Computed values

Crystal & Case & Functional & Shortest intracluster Fe–Fe distance [angstrom] & Shortest adsorbate–W(surface) distance [angstrom] & Σq_Bader over the cluster atoms [e] & μ_spin(cluster), Hirshfeld [μ_B] & E_adh (vs. isolated cluster at its as-adsorbed geometry, positive if bound) [eV] \\
\hline
Fe_5 on clean W-terminated WC(0001) & lowest-energy flat-lying configuration & r2SCAN+rVV10 & 2.62 & 2.46 & -0.42 & 14.6 & 15.25 \\